Computed values

| formula | space group | system | method | remark | [E(slab + n N) − E(slab) − (n/2) E(N2)]/n without ZPE [eV] |
|---|---|---|---|---|---|
| Ta | Im-3m | unsupported 0.7-nm-thick nanosheet with (110) faces, made, 3 atomic layers thick, top surface covered by an ordered nitrogen overlayer at 6.5 atoms nm⁻² | PBEsol on rescaled r2SCAN geometries | not checked against measurements | -2.32 |